According to HSE06 with spin-orbit coupling where it matters, at 300 K, Be₂N₃H₃B₂F₄ [#143] has a valence-band DOS effective mass md* from HSE06 of 1.69 m0.
At the HSE06 with spin-orbit coupling where it matters, at 300 K level, Y2InN3 [Immm] shows a valence-band DOS effective mass md* from HSE06 of 1.92 m0.
According to HSE06 with spin-orbit coupling where it matters, at 300 K, Mo₃FeS₄ [#2] (remark: without spin-orbit coupling) has a valence-band DOS effective mass md* from HSE06 of 2.50 m0.
According to HSE06 with spin-orbit coupling where it matters, at 300 K, thallium monofluoride [#63] has a valence-band DOS effective mass md* from HSE06 of 2.05 m0.
At the HSE06 with spin-orbit coupling where it matters, at 300 K level, Ca₂LiSbO [#123] shows a valence-band DOS effective mass md* from HSE06 of 0.27 m0 and an electron density-of-states effective mass (HSE06) of 0.23 m0.
According to HSE06 with spin-orbit coupling where it matters, at 300 K, V₂BiSbO₈ [#5] (carriers: holes) has a valence-band DOS effective mass md* from HSE06 of 5.06 m0.
According to HSE06 hybrid DFT, CaCuO2 [C2/m] (remark: without spin-orbit coupling) has a valence-band DOS effective mass md* from HSE06 of 5.59 m0, a valence-band Nv*K* at the HSE06 level of 3.3, a minimum effective mass of holes over all directions at the HSE06 level of 0.90 m0, a smallest HSE06 direct gap between the top two valence bands near the band edge of 0.56 eV, an assured hole complexity factor calculated with the HSE06 hybrid functional of 3.3 and an assured HSE06 hole DOS effective mass of 5.59 m0.
According to HSE06 with spin-orbit coupling where it matters, at 300 K, W3MoSe8 [P-6m2] has a valence-band DOS effective mass md* from HSE06 of 1.28 m0.
At the HSE06 with spin-orbit coupling where it matters, at 300 K level, TaKO₂ [#160] shows a valence-band DOS effective mass md* from HSE06 of 0.60 m0.
At the HSE06 with spin-orbit coupling where it matters, at 300 K level, indium(II) sulfide [#140] (carriers: holes) shows a valence-band DOS effective mass md* from HSE06 of 0.76 m0.
According to HSE06 with spin-orbit coupling where it matters, at 300 K, RhSCl [P63mc] has a valence-band DOS effective mass md* from HSE06 of 4.86 m0.
At the HSE06 with spin-orbit coupling where it matters, at 300 K level, WAs2Te2 [R3m] shows a valence-band DOS effective mass md* from HSE06 of 0.86 m0.